Calculated properties

Within HSE06, the (11-20) surface of BaGaSnH [P3m1] (9.0 Å film) is found to have a calculated VBM–CBM gap of 0.83 eV.

Within PBEsol, Pt2NiAg [P4/mmm] is found to have a calculated VBM–CBM gap of 0.00 eV.

Within r2SCAN, the LaRuFeP2(100) surface [I-4m2] (5.9 Å slab) is found to have a calculated VBM–CBM gap of 0.00 eV.

Within vdW-DF-cx, YGeBi [Cmcm] is found to have a calculated VBM–CBM gap of 0.00 eV.

Within r2SCAN, the ZrCoSi(010) surface [P21/m] (7.5 Å slab) is found to have a calculated VBM–CBM gap of 0.00 eV.

Within HSEsol, the Bi3InS6(010) surface [P21/m] (4.0 Å slab) is found to have a calculated VBM–CBM gap of 2.13 eV.

the CaPdAgSi2(100) surface [I-4m2] (8.4 Å slab) was studied in HSE06, where its calculated VBM–CBM gap equals 0.00 eV.

The (11-20) surface of Sr2CuO2Br [R-3m] (8.0 Å film) was studied in HSEsol, where its calculated VBM–CBM gap equals 3.04 eV.

Within HSE06@PBE, the Ba2MgSO6(110) surface [Fm-3m] (8.2 Å slab) is found to have a calculated VBM–CBM gap of 2.89 eV.

The (101) surface of Rb4SSe [P4/mmm] (18.0 Å film) was studied in HISS, where its calculated VBM–CBM gap equals 2.85 eV.

SnSi3 [P-4m2] was studied in r2SCAN, where its calculated VBM–CBM gap equals 0.25 eV.

the Zr2Ti4MoN7(100) surface [C2/m] (9.6 Å slab) was studied in HSE06, where its calculated VBM–CBM gap equals 0.00 eV.

the CaIr2GaSi(100) surface [P4/nmm] (6.2 Å slab) was studied in HSE06, where its calculated VBM–CBM gap equals 0.00 eV.

the IrAsTe(001) surface [P21/c] (6.2 Å slab) was studied in r2SCAN, where its calculated VBM–CBM gap equals 0.00 eV.

the HgTlCl(100) surface [P4/nmm] (6.5 Å slab) was studied in PBEsol, where its calculated VBM–CBM gap equals 1.68 eV.

Within HSE06, the CaAg2GeF8(010) surface [Cmmm] (11.4 Å slab) is found to have a calculated VBM–CBM gap of 3.93 eV.